First-principles data

formula	space group	theory	remark	result
Ru5Cu3	P-6m2	r²SCAN	-	average DOS within approximately ±0.2 eV of the Fermi level 0.686 states/eV per atom
Cs4Ca4SbPAs2	I4mm	SOGGA11-X	doubtful: it includes the strain energy of another functional's geometry	ΔH_mix relative to Cs2Ca2PAs (P4mm) and Cs2Ca2SbAs (P4mm) 1.629 meV atom⁻¹